Computed values

When an In<sub>Ti</sub> center in rock-salt TiN is calculated with RPBE (remark: not checked against measurements), the principal value of the isotropic elastic dipole tensor, P (positive = expansive) is 12.3 eV.
We ran HSE06-D3(BJ)//r2SCAN+rVV10 on the reaction O-Zr(C5H5)(NMe2)2* + H → O-Zr(C5H5)(NMe2)(NMeCH2)* + H2 (hydrogen abstraction by a radical; following O-H* + ZrCp(NMe2)3 → O-Zr(C5H5)(NMe2)2* + HNMe2; the grafted Zr is bonded to one O of the surface) on α-cristobalite SiO<sub>2</sub>(101) with a single-silanol density of 4.9 nm⁻² (lateral cell size 1.63 nm²) and found that its position of the reacted slab's lowest empty electronic state relative to E<sub>vac</sub> after release of any product gas is -1.74 eV.
When an In atom (bonded to 5 O; to 6 O without the defect; 2.94 Å from the defect) at interstitial H (charge -1; as a hydroxyl; nearest metals Zn at 2.4 Å, In at 2.7 Å, In at 2.8 Å, Zn at 2.9 Å and In at 2.9 Å) in amorphous InGaZnO4 of low density (4.75 g/cm³) is calculated with DFT-r2SCAN (remark: not checked against measurements; a learned potential made the glass; metals trap two of the electrons, and in HSE06 such forms are almost never as stable as charge +1; includes a lasting rearrangement of the glass; without the cell's charged background, about 0.2 eV higher per unit of positive charge; with the core hole its sign may differ), the initial-state In 1s core-level binding energy shift relative to the In average in the defect-free film is 0.10 eV and the In 1s binding energy shift without final-state effects, relative to the same atom in the absence of the defect is 0.48 eV.
When the gas-phase ion-pair formation e⁻ + WF5(OEt) → WF4(OEt)⁺ + F⁻ + e⁻ is calculated with B2GP-PLYP-D3(BJ)//ωB97X-D3(BJ) (remark: not checked against measurements), the thermochemical onset at 0 K is 9.29 eV.